Computed values

## pristine Cu(111) against a methylated amorphous SiO₂ model of SiOCH bearing 2.8 Si-CH₃ and 1.4 OH groups per nm², initial uptake of triisobutylaluminium with no inhibitor, at 10 Pa precursor
transition-state theory on optB88-vdW//r²SCAN+rVV10 (no better than guessing on published processes) results
remark: r2SCAN+rVV10 missed its lab check on sticking probabilities; first steps on ideal surfaces, not a film's selectivity; one patch of a glass that a learned potential made; the slab may have a lower form; this approach missed its lab check on selectivity; uptake on Cu(111) may be too high
log10 of the relative uptake rate on Cu(111) versus SiOCH at 150 °C: 0.0
log10 of the relative uptake rate on Cu(111) versus SiOCH at 250 °C: 0.0
log10 of the relative uptake rate on Cu(111) versus SiOCH at 350 °C: -0.3

## bare Ru(0001), reaction [C5H14NSi]* + HfCp2Me2 → Me* + [C5H14NSi]Hf(C5H5)2Me* (HfCp2Me2 = bis(cyclopentadienyl)dimethylhafnium) at a full inhibitor layer of (dimethylamino)trimethylsilane (bound by SiMe3(NMe2) → SiC5H14N* + ½ H2; 1.9 per nm²), less one molecule per cell,, 1.57 nm² cell
optB88-vdW//r²SCAN+rVV10 results
remark: not checked against measurements
reaction energy from the separated reactants to the adsorbed products: -0.25 eV

## Mo(CO)₅* on a-HfO₂ (6.7 OH/nm², formed via Mo(CO)₆ → Mo(CO)₅* + CO), H2 adsorbed, 1.19 nm² periodic slab model
transition-state theory on optB88-vdW//r²SCAN+rVV10 results
remark: not checked against measurements; one patch of a glass that a learned potential made
base-10 logarithm of the rate constant for desorption of the intact molecule in s⁻¹ at 150 °C: 12.8
base-10 logarithm of the rate constant for desorption of the intact molecule in s⁻¹ at 250 °C: 12.9
base-10 logarithm of the rate constant for desorption of the intact molecule in s⁻¹ at 350 °C: 13.0
base-10 logarithm of the rate constant for desorption of the intact molecule in s⁻¹ at 450 °C: 13.0

## amorphous SiO2 with 4.1 OH per nm², MoCl5 adsorbed on a full inhibitor layer of (dimethylamino)dimethyl(octyl)silane (bound by SiMe2(nOct)(NMe2) + H* → SiC10H23* + C2H7N; 2.8 per nm²), less one molecule per cell,, 1.45 nm² cell
transition-state theory on rev-vdW-DF2//r²SCAN+rVV10 results
remark: not checked against measurements; a better pose may have been missed; one patch of a glass that a learned potential made; the reference layer relaxed to a lower form; the slab has a lower form; with estimated vibrations
Arrhenius desorption activation energy of the intact molecule at 400 °C: 0.47 eV
base-10 logarithm of the rate constant for desorption of the intact molecule in s⁻¹ at 250 °C: 12.0
base-10 logarithm of the rate constant for desorption of the intact molecule in s⁻¹ at 400 °C: 13.0

## a-MoO₃ surface (4.1 OH nm⁻²) representing the native oxide of molybdenum, reaction [C5H5N]* + Ru(tmm)(CO)3 → [C5H5N]Ru(tmm)(CO)2* + CO (Ru(tmm)(CO)3 = tricarbonyl(trimethylenemethane)ruthenium) at a full inhibitor layer of pyridine (bound by pyridine → C5H4N* + H*; 2.0 per nm²), lateral cell area 1.46 nm², under 10 Pa of gas
transition-state theory on r²SCAN+rVV10 results
remark: not checked against measurements; a structure isn't fully relaxed; from a constrained structure, not a true saddle; one patch of a glass that a learned potential made; with estimated vibrations
log10 of the prefactor of the reaction from the adsorbed state in s⁻¹ at 250 °C: 13.2
log10(k/s⁻¹) from the adsorbed state at 250 °C: -9.5

## bare Pt(111), reaction Hf(NMe2)4 → Hf(NMe2)3* + NMe2* (Hf(NMe2)4 = tetrakis(dimethylamido)hafnium) at a full inhibitor layer of pyridine (bound by pyridine → C5H4N* + ½ H2; 4.2 per nm²), 1.67 nm² cell, gas at 10 Pa
transition-state theory on rev-vdW-DF2//r²SCAN+rVV10 results
remark: not checked against measurements; from a constrained structure, not a true saddle; the final products' energy is unknown; with estimated vibrations
log10 of the net rate per site in s⁻¹ at 150 °C, ignoring competing reactions: -42.4
log10 of the net rate per site in s⁻¹ at 250 °C, ignoring competing reactions: -35.7
log10 of the net rate per site in s⁻¹ at 350 °C, ignoring competing reactions: -31.2

## clean copper (111) surface, reaction HfCl4 → HfCl3* + Cl* at a full inhibitor layer of hexafluoroacetylacetone (enol) (bound by Hhfac → C5HO2F6* + ½ H2; 2.7 per nm²), lateral cell area 1.48 nm², under 10 Pa of gas
transition-state theory on optB88-vdW//r²SCAN+rVV10 results
remark: not checked against measurements; from a constrained structure, not a true saddle; the inhibitors move aside, over an unknown barrier; the top may be a constrained point on the way into the layer; with estimated vibrations
log10 of the net rate per site in s⁻¹ at 150 °C, ignoring competing reactions: -6.5
log10 of the net rate per site in s⁻¹ at 250 °C, ignoring competing reactions: -5.1
log10 of the net rate per site in s⁻¹ at 350 °C, ignoring competing reactions: -4.2

## wurtzite CoO(0001) with 5.7 bridging OH per nm² (a model of native cobalt oxide), reaction Mo(C6H6)2 → Mo(C6H6)* + C6H6, lateral cell area 1.40 nm², under 10 Pa of gas
transition-state theory on optB88-vdW//r²SCAN+rVV10 results
remark: r2SCAN+rVV10 missed its lab check on sticking probabilities; a lower path may exist; a structure isn't fully relaxed; this method nearly closes the oxide's gap
log10 of the net rate per site in s⁻¹ at 150 °C, ignoring competing reactions: 0.6
log10 of the net rate per site in s⁻¹ at 250 °C, ignoring competing reactions: 0.5
log10 of the net rate per site in s⁻¹ at 350 °C, ignoring competing reactions: 0.5
log10 of the net rate per site in s⁻¹ at 450 °C, ignoring competing reactions: 0.5

## amorphous Al₂O₃ with 7.2 OH/nm², reaction O-H* + MoCl5 → O-MoCl4* + HCl at a full inhibitor layer of (dimethylamino)dimethyl(3,3,3-trifluoropropyl)silane (bound by SiMe2(C2H4CF3)(NMe2) + H* → SiC5H10F3* + C2H7N; 1.8 per nm²), 1.11 nm² periodic slab model
rev-vdW-DF2//r²SCAN+rVV10 results
remark: not checked against measurements; one patch of a glass that a learned potential made; the slab has a lower form
reaction energy from the separated reactants to the adsorbed products: -0.40 eV
E(separated products) − E(separated reactants): -0.07 eV

## bare TiN(100) surface, reaction Ru(EtCp)(NC4H4) → C11H12NRu* + H* (by C-H scission, on the surface's metal atoms; Ru(EtCp)(NC4H4) = (ethylcyclopentadienyl)(pyrrolyl)ruthenium), 1.16 nm² periodic slab model
rev-vdW-DF2//r²SCAN+rVV10 results
remark: not checked against measurements
reaction energy from the separated reactants to the adsorbed products: -1.21 eV

## bare WC(0001) with an outermost W layer, reaction Ru(dmbd)(CO)3 → C9H9O3Ru* + H* (by C-H scission; Ru(dmbd)(CO)3 = tricarbonyl(2,3-dimethylbutadiene)ruthenium), 0.88 nm² periodic slab model
r²SCAN+rVV10 results
remark: not checked against measurements
ΔE, separated reactants → adsorbed products, annealed surface: -6.45 eV

## bare W(110), HfCl4 adsorbed on a full inhibitor layer of phenol (bound by phenol → C6H5O* + ½ H2; 2.7 per nm²), 1.48 nm² cell
r²SCAN+rVV10 results
shortest distance from the molecule's Hf to an inhibitor's O: 2.13 Å
Hf height of the precursor above the pristine layer's top heavy atom: 0.6 Å
net charge of the adsorbed molecule by Bader charge analysis: -0.11 e

## Ge(100)-(2×1), with one H on each dimer atom versus amorphous SiO2 with 4.1 OH per nm², initial uptake of RuO4 with no inhibitor, precursor at 10 Pa
transition-state theory on optB88-vdW//r²SCAN+rVV10 (no better than guessing on published processes) results
remark: r2SCAN+rVV10 missed its lab check on sticking probabilities; first steps on ideal surfaces, not a film's selectivity; one patch of a glass that a learned potential made; the limits are for a further step that takes 1 s or no time; the slab has a lower form; this approach missed its lab check on selectivity
lower limit of the log10 uptake rate ratio (H-terminated Ge/SiO₂) at 150 °C: 10.1
lower limit of the log10 uptake rate ratio (H-terminated Ge/SiO₂) at 250 °C: 9.0
lower limit of the log10 uptake rate ratio (H-terminated Ge/SiO₂) at 350 °C: 8.1
upper bound on log₁₀[r_uptake(H-terminated Ge)/r_uptake(SiO₂)] at T = 150 °C: 22.2
upper bound on log₁₀[r_uptake(H-terminated Ge)/r_uptake(SiO₂)] at T = 250 °C: 21.0
upper bound on log₁₀[r_uptake(H-terminated Ge)/r_uptake(SiO₂)] at T = 350 °C: 20.2

## bare NiSi(010), in the setting Pnma, whose b is the shortest axis, bis(ethylcyclopentadienyl)ruthenium adsorbed on a full inhibitor layer of butanethiol (bound by BuSH → C4H9S* + H*; 4.4 per nm²), 1.13 nm² cell, gas at 10 Pa
transition-state theory on optB88-vdW//r²SCAN+rVV10 results
remark: not checked against measurements; the slab has a lower form; with estimated vibrations
log10 of the equilibrium fractional coverage by the intact molecule at 250 °C, ignoring reactions: -5.0

## Cu2O(100) with 5.6 bridging OH per nm² (a model of copper's native oxide), carrying the product of O-H* + WF6 → O-WF5* + HF, reaction WF5* + H2 → WHF4* + HF, 1.43 nm² cell, gas at 10 Pa
transition-state theory on rev-vdW-DF2//r²SCAN+rVV10 results
remark: not checked against measurements; the path was followed in a higher electronic state
Arrhenius activation energy of the surface reaction starting from the adsorbed state at 250 °C: 1.57 eV
log10(k/s⁻¹) from the adsorbed state at 250 °C: -5.0
log10 of the reverse rate constant in s⁻¹ at 250 °C: 9.5
Arrhenius activation energy of the gaseous product's desorption step, 250 °C: 0.37 eV
250 °C desorption rate constant of the gaseous product, as log10(k/s⁻¹): 11.6
log10 of the reaction probability per surface collision at 250 °C: -18.1

## clean cobalt (0001) surface, reaction HfCl4 → HfCl3* + Cl* at a full inhibitor layer of trimethoxy(propyl)silane (bound by Si(nPr)(OMe)3 → SiC6H15O3* + ½ H2; 1.4 per nm²), lateral cell area 1.47 nm², under 10 Pa of gas
transition-state theory on rev-vdW-DF2//r²SCAN+rVV10 results
remark: not checked against measurements; a higher saddle may lie on the way; no saddle was found; the product can fall back, so it assumes a further step that takes 1 s; the products lie above the transition state; with estimated vibrations
log10 of the net rate per site in s⁻¹ at 150 °C, ignoring competing reactions: -8.8
log10 of the net rate per site in s⁻¹ at 250 °C, ignoring competing reactions: -7.1
log10 of the net rate per site in s⁻¹ at 350 °C, ignoring competing reactions: -5.9

## amorphous Ta₂O₅ at an OH density of 4.7 per nm² on which Ru(dmpd)2 has reacted with a surface O-H* to give O-Ru(dmpd)* and Hdmpd, reaction Ru(dmpd)* + H2 → RuH* + Hdmpd, lateral cell area 1.27 nm², under 10 Pa of gas
transition-state theory on rev-vdW-DF2//r²SCAN+rVV10 results
remark: not checked against measurements; one patch of a glass that a learned potential made; the precursor's own reaction is doubtful; the reference surface relaxed to a lower form; the saddle covers only part of the step; the slab has a lower form
Arrhenius activation energy of the surface reaction starting from the adsorbed state at 250 °C: 0.22 eV
log10(k/s⁻¹) from the adsorbed state at 250 °C: 10.4
log10 of the reverse rate constant in s⁻¹ at 250 °C: 13.0
log10 of the forward rate per site in s⁻¹ at 250 °C, ignoring the reverse reaction: 2.4

## clean molybdenum (110) surface, reaction [C7H5O2]* + MoCl5 → Cl* + [C7H5O2]MoCl4* at a full inhibitor layer of benzoic acid (bound by PhCOOH → C7H5O2* + ½ H2; 2.0 per nm²), 1.54 nm² periodic slab model
rev-vdW-DF2//r²SCAN+rVV10 results
remark: not checked against measurements
reaction energy from the separated reactants to the adsorbed products: -1.55 eV

## dimerized (100) face of Si₀.₅Ge₀.₅ (2×1 reconstruction, every dimer atom singly H-terminated), reaction Ge-H* + MoOCl4 → Ge-Cl* + MoHOCl3, 1.22 nm² periodic slab model
HSE06-D3(BJ)//r²SCAN+rVV10 results
remark: r2SCAN+rVV10 missed its lab check on barriers; one random arrangement of the alloy
transition-state energy relative to the separated reactants: -0.22 eV

## amorphous RuO₂ film on Ru(0001) bearing 3.8 OH/nm² (model of the native oxide on Ru), trimethylaluminium adsorbed, 1.57 nm² periodic slab model
r²SCAN+rVV10 results
remark: not checked against measurements; a lower, reacted state exists; includes a change of the surface's moments; includes a rearrangement of the surface; one patch of a glass that a learned potential made
molecular ΔE_ads (negative for binding): -2.31 eV

## a-Si₃N₄ surface bearing 4.3 NH₂ groups and 4.3 NH groups per nm², tetrakis(dimethylamido)hafnium adsorbed on a full inhibitor layer of (3-aminopropyl)triethoxysilane (bound by APTES → SiC9H22NO3* + H*; 1.7 per nm²), lateral cell area 1.16 nm², under 10 Pa of gas
transition-state theory on r²SCAN+rVV10 results
remark: not checked against measurements; one patch of a glass that a learned potential made; the reference layer relaxed to a lower form; the slab has a lower form; with estimated vibrations
log10 of the equilibrium fractional coverage by the intact molecule at 250 °C, ignoring reactions: -12.0

## amorphous WO3 with 4.1 OH per nm² (a model of tungsten's native oxide), carrying the product of O-H* + Ru(acac)3 → O-Ru(acac)2* + Hacac, reaction Ru(acac)2* + H2 → RuH(acac)* + Hacac, 1.46 nm² cell
HSE06-D3(BJ)//r²SCAN+rVV10 results
remark: not checked against measurements; an approximate top, which may be no true saddle; an unconfirmed saddle; one patch of a glass that a learned potential made; the precursor's own reaction is doubtful
activation barrier from the adsorbed state: 1.33 eV
transition-state energy relative to the separated reactants: 1.23 eV

## hydroxylated hexagonal La2O3(0001), with 10.0 OH per nm², MoF6 adsorbed, 1.20 nm² cell, gas at 10 Pa
transition-state theory on r²SCAN+rVV10 results
remark: not checked against measurements; includes a surface proton's move; the slab has a lower form; the surface has many forms, and lower ones may exist
log10 of the equilibrium fractional coverage by the intact molecule at 250 °C, ignoring reactions: 0.0

## disordered-RuO₂-terminated Ru(0001), 3.8 OH per nm² (a model of ruthenium's native oxide), versus amorphous SiO₂, 4.1 OH per nm², initial uptake of isopropoxodimethylaluminium with no inhibitor, at 10 Pa precursor
transition-state theory on optB88-vdW//r²SCAN+rVV10 (no better than guessing on published processes) results
remark: r2SCAN+rVV10 missed its lab check on sticking probabilities; first steps on ideal surfaces, not a film's selectivity; one patch of a glass that a learned potential made; the reference surface relaxed to a lower form; the slab has a lower form; this approach missed its lab check on selectivity; uptake on SiO2 may be too high; uptake on oxidised Ru may be too high
log10 of the uptake rate on oxidised Ru over that on SiO₂ at 150 °C: 0.0
log10 of the uptake rate on oxidised Ru over that on SiO₂ at 250 °C: 0.0
log10 of the uptake rate on oxidised Ru over that on SiO₂ at 350 °C: 0.0

## amorphous TiO₂ with 4.1 OH/nm², HfCl4 adsorbed on a full inhibitor layer of trimethoxy(propyl)silane (bound by Si(nPr)(OMe)3 + H* → SiC5H13O2* + CH4O; 2.0 per nm²), lateral cell area 1.46 nm², under 10 Pa of gas
transition-state theory on rev-vdW-DF2//r²SCAN+rVV10 results
remark: not checked against measurements; it binds more strongly between the inhibitors; one patch of a glass that a learned potential made; with estimated vibrations
log10 of the equilibrium fractional coverage by the intact molecule at 250 °C, ignoring reactions: -2.0